MACE-MPA-0 (machine-learned potential) run on BaMgGa3 (I-4m2) finished: lowest optical phonon at the zone centre (negative if imaginary) = 63.43 cm⁻¹
PET-OMat-S (machine-learned potential) run on WRuCoNi (#47), ε_biax = +3% in the (001) plane finished: lowest optical phonon at the zone centre (negative if imaginary) = 83.20 cm⁻¹
PBEsol run on CsRbLiGaH6 (P3m1) finished: lowest optical phonon at the zone centre (negative if imaginary) = 56.72 cm⁻¹, mean electronic relative permittivity = 3.840, long-wavelength refractive index (mean over directions) = 1.960
r2SCAN run on LaBiO4 (#15) finished: lowest optical phonon at the zone centre (negative if imaginary) = 92.47 cm⁻¹
r2SCAN+D3(BJ) run on BiSb3STe5 (#6) finished: lowest optical phonon at the zone centre (negative if imaginary) = 34.08 cm⁻¹
HSE06 run on YZr3 (P-6m2) finished: lowest optical phonon at the zone centre (negative if imaginary) = 77.24 cm⁻¹
PBEsol run on Sr2YInAg2Se6 (#8) finished: lowest optical phonon at the zone centre (negative if imaginary) = 25.42 cm⁻¹
HSE06 run on tantalum monoboride (TaB) (#63), uniaxial [001] strain of +1.5%, laterally clamped finished: lowest optical phonon at the zone centre (negative if imaginary) = 162.0 cm⁻¹
PBEsol run on defect chalcopyrite manganese gallium selenide, ε_biax = -1.2% in the (001) plane finished: lowest optical phonon at the zone centre (negative if imaginary) = 69.65 cm⁻¹
r2SCAN+D3(BJ) run on HfZrTiS6 (#149), keeping the HfZrTiSe6 lattice finished: lowest optical phonon at the zone centre (negative if imaginary) = 43.40 cm⁻¹
MACE-MPA-0 (machine-learned potential) run on Ag3CuCl4 (#121) finished: lowest optical phonon at the zone centre (negative if imaginary) = 32.28 cm⁻¹
PET-OMat-S (machine-learned potential) run on W3Te4 (P63/m), +1.5% uniaxial strain along [1-100] finished: lowest optical phonon at the zone centre (negative if imaginary) = 44.72 cm⁻¹
r2SCAN run on Na2ZnSiSe4 (I-4) finished: lowest optical phonon at the zone centre (negative if imaginary) = 53.45 cm⁻¹, mean electronic relative permittivity = 4.754, long-wavelength refractive index (mean over directions) = 2.180, birefringence (extraordinary less ordinary index) = -0.004
SevenNet-l3i5 (machine-learned potential) run on WAl3 (#221) finished: lowest optical phonon at the zone centre (negative if imaginary) = 165.8 cm⁻¹
PBEsol run on PdNiInSn (F-43m) finished: lowest optical phonon at the zone centre (negative if imaginary) = 89.03 cm⁻¹, electron-phonon coupling constant λ = 0.777, electrons' mean free path at 300 K = 4.227 nm
LDA run on NbCoPb (F-43m), on the lattice of NbIrPb finished: lowest optical phonon at the zone centre (negative if imaginary) = 138.9 cm⁻¹
PBEsol run on CdGa4Sb4Se (#160) finished: lowest optical phonon at the zone centre (negative if imaginary) = 28.79 cm⁻¹, mean lattice thermal conductivity at 300 K = 10.20 W/(m K), lattice thermal conductivity across the c axis at 300 K = 11.63 W/(m K), mean lattice thermal conductivity at 300 K with a single isotope of each element = 10.37 W/(m K)
LDA run on 4H-germanium, uniaxial strain ε = -2.4% along [11-20] finished: lowest optical phonon at the zone centre (negative if imaginary) = 46.39 cm⁻¹
optPBE-vdW run on In6PSb5 (C222), at 2 GPa finished: lowest optical phonon at the zone centre (negative if imaginary) = 30.21 cm⁻¹
PBEsol run on RhZn2Al6 (#189) finished: lowest optical phonon at the zone centre (negative if imaginary) = 83.61 cm⁻¹, resistivity from phonons at 300 K (in the basal plane) = 24.22 μΩ cm, resistivity from phonons at 300 K (along c) = 14.45 μΩ cm, electron-phonon coupling constant λ = 0.677, electrons' mean free path at 300 K = 7.511 nm
PBEsol run on gamma-silicon nitride (#227), sheared by +3.6% between the [001] and [110] axes finished: lowest optical phonon at the zone centre (negative if imaginary) = 303.6 cm⁻¹, mean electronic relative permittivity = 5.327, long-wavelength refractive index (mean over directions) = 2.308; vs experimental value: unstrained Si3N4 (amorphous): electronic permittivity 4.2; unstrained Si3N4 (hexagonal): refractive index 2.04 (at 589.3 nm)
r2SCAN run on GaAl2N3 (#44) finished: lowest optical phonon at the zone centre (negative if imaginary) = 217.6 cm⁻¹, mean lattice thermal conductivity at 300 K = 116.7 W/(m K), mean lattice thermal conductivity at 300 K with a single isotope of each element = 122.6 W/(m K)
HSE06 run on ordered YTe0.5S0.5 (#160) finished: lowest optical phonon at the zone centre (negative if imaginary) = 125.7 cm⁻¹
rev-vdW-DF2 run on Ru2ZnP (#123) finished: lowest optical phonon at the zone centre (negative if imaginary) = 73.91 cm⁻¹